## amorphous ternary oxide containing indium and zinc in a mole ratio of 2 to 1, Zn atom (bonded to 4 O at 1.89 to 2.10 Å), quenched, defect-free, sample ID 6
r2SCAN with semicore states results
remark: such values missed their lab check; a learned potential made the glass
quadrupole coupling C_Q of ⁶⁷Zn: -27.3 MHz

## amorphous In-Zn oxide (In:Zn = 1:2), Zn atom (bonded to 4 O at 1.92 to 2.11 Å), defect-free, quenched sample 5
r2SCAN with semicore states results
remark: such values missed their lab check; a learned potential made the glass
quadrupole coupling C_Q of ⁶⁷Zn: 24.7 MHz

## amorphous Ga-Zn oxide (Ga:Zn = 1:5), Zn atom (bonded to 4 O at 1.95 to 1.98 Å), defect-free, quenched sample 4
LAK on r2SCAN geometries results
remark: such values missed their lab check; a learned potential made the glass
quadrupole coupling C_Q of ⁶⁷Zn: 14.6 MHz

## amorphous In-Zn oxide (In:Zn = 1:5), Zn atom (bonded to 5 O at 1.97 to 2.23 Å), defect-free, quenched sample 4
LAK on r2SCAN geometries results
remark: such values missed their lab check; a learned potential made the glass
quadrupole coupling C_Q of ⁶⁷Zn: -16.1 MHz

## amorphous In-Ga-Zn-O (In:Ga:Zn = 1:3:6), Zn atom (bonded to 4 O; 3.76 Å from the defect) at an O vacancy holding one H (charge +1; as H on metal; the missing O was bonded to 2 Ga and 2 Zn; nearest metals Zn at 1.8 Å, Ga at 1.9 Å, Ga at 2.4 Å, Zn at 2.4 Å and Ga at 3.5 Å)
r2SCAN results
remark: such values missed their lab check; a learned potential made the glass
quadrupole coupling C_Q of ⁶⁷Zn: -26.6 MHz
field-gradient asymmetry η: 0.74

## amorphous In-Ga-Zn-O (In:Ga:Zn = 1:2:1), Zn atom (bonded to 4 O; 1.57 Å from the defect) at an O vacancy (charge 0; the missing O was bonded to 1 In and 2 Zn; nearest metals Zn at 1.6 Å, In at 1.6 Å, Zn at 1.9 Å, Ga at 3.4 Å and Ga at 3.6 Å)
LAK on r2SCAN geometries results
remark: such values missed their lab check; a learned potential made the glass
quadrupole coupling C_Q of ⁶⁷Zn: 23.2 MHz

## amorphous Ga-Zn oxide (Ga:Zn = 2:1), Zn atom (bonded to 4 O; 3.26 Å from the defect) at an O vacancy holding two H (charge 0; as two H on metals; the missing O was bonded to 3 Ga; nearest metals Ga at 1.8 Å, Ga at 2.1 Å, Ga at 2.2 Å, Zn at 3.4 Å and Ga at 3.5 Å)
r2SCAN results
remark: such values missed their lab check; a learned potential made the glass
quadrupole coupling C_Q of ⁶⁷Zn: 13.6 MHz
field-gradient asymmetry η: 0.20

## amorphous In-Ga-Zn-O (In:Ga:Zn = 1:3:2), Zn atom (neighbours O at 1.93, 1.94 and 2.05 Å; H at 1.62 Å; nearest metal Ga at 3.11 Å; 1.62 Å from the defect) at an O vacancy holding one H (charge -1; as H on metal; the missing O was bonded to 2 Ga and 1 Zn; nearest metals Ga at 1.5 Å, Ga at 1.7 Å, Zn at 2.3 Å, Ga at 3.2 Å and Ga at 3.3 Å)
r2SCAN results
remark: such values missed their lab check; a learned potential made the glass; metals trap two of the electrons, and in HSE06 such forms are almost never as stable as charge +1
quadrupole coupling C_Q of ⁶⁷Zn: 23.4 MHz
field-gradient asymmetry η: 0.43